* Ta3BeB5(01-12) surface [R32]: r2SCAN surface energy 2.5 J/m2
* Be3(PO4)2(21-31) surface [R3]: r2SCAN surface energy 1.1 J/m2
* Sc2Hf3Co3Cu2Sn2Sb3(01-15) surface [R3m], NM calculation: r2SCAN (remark: may be polar) surface energy 1.8 J/m2
* Hf13Ge2N12 [R-3m], (0001) surface: r2SCAN surface energy 1.1 J/m2
* Li2HgSn2F12 [P312], (10-11) surface: r²SCAN+rVV10 surface energy 0.6 J/m2
* TiAl2Si(111) surface [P4_2/mmc]: r2SCAN surface energy 1.4 J/m2
* Lu2IrAl3(10-10) surface [P6_3/mmc]: r2SCAN surface energy 1.5 J/m2
* Al3VO6(01-12) surface [R3]: r2SCAN surface energy 1.7 J/m2
* Co2Rh [I4/mmm], (103) surface: r2SCAN surface energy 2.3 J/m2
* V3Mn5Si16(111) surface [Fmmm]: r2SCAN surface energy 2.0 J/m2
* BaTiN2 [Pbca], (010) surface: r2SCAN surface energy 1.4 J/m2
* Tc3Co [Pmm2], (001) surface: r2SCAN surface energy 2.6 J/m2
* ordered In0.25Al0.75Sb(211) surface [I-42m]: r²SCAN+rVV10 surface energy 0.8 J/m2
* Cu(NO3)2 [P41212], (103) surface: r²SCAN+U+rVV10 (remark: perhaps lowered by a distortion) surface energy 0.0 J/m2
* Mg2TlSn2As5 [P-4], (111) surface: r²SCAN+rVV10 (remark: may be polar) surface energy 0.8 J/m2
* YScS3(001) surface [Cmcm]: r2SCAN surface energy 0.7 J/m2
* Mn8CoNi3Al4 [P-43m], (110) surface: r2SCAN surface energy 1.8 J/m2
* K2NiF4-type Ba2PbO4(101) surface: r2SCAN surface energy 0.8 J/m2
* TaCo3(0001) surface [P6_3/mmc]: r2SCAN surface energy 2.7 J/m2
* Y2W3O12 [R-3c], (01-12) surface: r2SCAN surface energy 0.4 J/m2
* LiMg2Pd(210) surface [Fm-3m]: r2SCAN surface energy 1.0 J/m2
* Fe3Al4 [C2/m], (11-2) surface: r2SCAN surface energy 1.9 J/m2
* Cs2AgH2I2F3 [C2], (131) surface: r²SCAN+rVV10 surface energy 0.2 J/m2
* CsCuThTe3(010) surface [Cmcm]: r²SCAN+rVV10 surface energy 0.3 J/m2